Within HSE, BaCo2Sn2 in I4/mmm (remark: doubtful: the cell isn't fully relaxed) is found to have a density of electronic states g(E) within roughly 0.2 eV on either side of the Fermi level of 0.475 states/eV per atom, a spin polarisation in the vicinity of the Fermi level of -30.65 % and a highest spin magnetic moment among all atomic sites of 2.372 μB.
RbLiHgF6 in P312 was studied in M11-L, where its density of electronic states g(E) within roughly 0.2 eV on either side of the Fermi level equals 1.123 states/eV per atom.
TiPdSn in P6_3/mmc was studied in SCAN+rVV10, where its density of electronic states g(E) within roughly 0.2 eV on either side of the Fermi level equals 0.805 states/eV per atom.
Ti2TaC3 in Immm was studied in HISS, where its density of electronic states g(E) within roughly 0.2 eV on either side of the Fermi level equals 0.183 states/eV per atom.
TiAu2Zn in Fm-3m was studied in GGA-PBEsol, where its density of electronic states g(E) within roughly 0.2 eV on either side of the Fermi level equals 0.536 states/eV per atom, its ⟨vF⟩ equals 4.841 10⁵ m/s, its direction-averaged Drude plasma frequency equals 4.800 eV and its ρ0λ averaged over transport directions equals 11.60 10⁻¹⁶ Ω m².
TiW3B4 in Pmm2 was studied in HSE, where its density of electronic states g(E) within roughly 0.2 eV on either side of the Fermi level equals 0.263 states/eV per atom.
Within LDA, TiNiAl4 in Amm2 is found to have a density of electronic states g(E) within roughly 0.2 eV on either side of the Fermi level of 0.539 states/eV per atom.
Ti4PAsBiSb in P2/m (+3% (001) biaxial strain) was studied in GGA-PBEsol, where its density of electronic states g(E) within roughly 0.2 eV on either side of the Fermi level equals 0.623 states/eV per atom, its elastic strain energy equals 15.30 meV per atom and its average in-plane stress (tensile positive) equals 4.319 GPa.
IrIn6 in P4/mmm was studied in HSE (remark: doubtful), where its density of electronic states g(E) within roughly 0.2 eV on either side of the Fermi level equals 0.432 states/eV per atom.
Within GGA-PBEsol, K2ZrRuO6 in Fm-3m is found to have a density of electronic states g(E) within roughly 0.2 eV on either side of the Fermi level of 0.483 states/eV per atom, a G_VRH of 100.0 GPa, an isotropic Young's modulus in the Voigt–Reuss–Hill (VRH) scheme of 251.0 GPa, an elastic stiffness c11 of 372.2 GPa, an elastic stiffness c12 of 69.49 GPa and an elastic stiffness c44 of 75.39 GPa.
cubic Mn2RuSn in F-43m (-1.5% (111) biaxial strain, out-of-plane dimension fixed) was studied in GGA-PBEsol (remark: doubtful), where its density of electronic states g(E) within roughly 0.2 eV on either side of the Fermi level equals 0.493 states/eV per atom, its ⟨vF⟩ equals 2.023 10⁵ m/s, its spin polarisation in the vicinity of the Fermi level equals 91.65 %, its highest spin magnetic moment among all atomic sites equals 3.050 μB, its elastic strain energy equals 9.040 meV per atom and its average in-plane stress (tensile positive) equals -7.277 GPa.
MgCuSn in F-43m was studied in r²SCAN, where its density of electronic states g(E) within roughly 0.2 eV on either side of the Fermi level equals 0.334 states/eV per atom, its ⟨vF⟩ equals 10.22 10⁵ m/s, its direction-averaged Drude plasma frequency equals 7.105 eV and its ρ0λ averaged over transport directions equals 10.77 10⁻¹⁶ Ω m².
TaVMoCu in F-43m was studied in vdW-DF2, where its density of electronic states g(E) within roughly 0.2 eV on either side of the Fermi level equals 1.134 states/eV per atom, its ⟨vF⟩ equals 2.484 10⁵ m/s, its spin polarisation in the vicinity of the Fermi level equals -2.33 % and its highest spin magnetic moment among all atomic sites equals 0.475 μB.
HfNbC in Fmmm was studied in rev-vdW-DF2, where its density of electronic states g(E) within roughly 0.2 eV on either side of the Fermi level equals 0.470 states/eV per atom.
BaMg3 in P6_3/mmc was studied in N12-SX, where its density of electronic states g(E) within roughly 0.2 eV on either side of the Fermi level equals 0.701 states/eV per atom.
PdSi in P4/nmm was studied in HSE12s, where its density of electronic states g(E) within roughly 0.2 eV on either side of the Fermi level equals 0.203 states/eV per atom and its ⟨vF⟩ equals 9.113 10⁵ m/s.
CaPtPb2O6 in Cmmm (+4.5% strain along the [100] axis, no transverse cell relaxation) was studied in r²SCAN (remark: doubtful: the average over energy may be far from the value at the Fermi level itself, and can even change the other way), where its density of electronic states g(E) within roughly 0.2 eV on either side of the Fermi level equals 0.217 states/eV per atom.
W3Rh in Immm (lattice parameters set to W3Ag values) was studied in r²SCAN, where its density of electronic states g(E) within roughly 0.2 eV on either side of the Fermi level equals 0.916 states/eV per atom, its ⟨vF⟩ equals 3.493 10⁵ m/s, its direction-averaged Drude plasma frequency equals 5.020 eV and its ρ0λ averaged over transport directions equals 8.665 10⁻¹⁶ Ω m².
Sr2FeO2Cl2 in I4/mmm was studied in optB86b-vdW, where its density of electronic states g(E) within roughly 0.2 eV on either side of the Fermi level equals 0.276 states/eV per atom, its spin polarisation in the vicinity of the Fermi level equals -71.63 % and its highest spin magnetic moment among all atomic sites equals 3.090 μB.
LaLuZrGa2 in I-4m2 (at 8 GPa) was studied in GGA-PBEsol, where its density of electronic states g(E) within roughly 0.2 eV on either side of the Fermi level equals 0.973 states/eV per atom.
Within GGA-PBEsol, SnPb2CGe2 in I-4m2 (shear strain of +5.4% between the [001] and [110] directions) is found to have a density of electronic states g(E) within roughly 0.2 eV on either side of the Fermi level of 0.294 states/eV per atom, an elastic strain energy of 7.328 meV per atom and a shear stress of 1.668 GPa.
Within rMS-RPBEl, Ca3Ir2Au in P4/mmm (remark: doubtful) is found to have a density of electronic states g(E) within roughly 0.2 eV on either side of the Fermi level of 0.340 states/eV per atom.
Y3PdAg2 in P4/mmm was studied in r2SCAN+SOC, where its density of electronic states g(E) within roughly 0.2 eV on either side of the Fermi level equals 0.673 states/eV per atom.
orthorhombic Cu2GeSe3 in Imm2 (+1% biaxial strain in the (010) plane, other dimensions held) was studied in TM, where its density of electronic states g(E) within roughly 0.2 eV on either side of the Fermi level equals 0.153 states/eV per atom.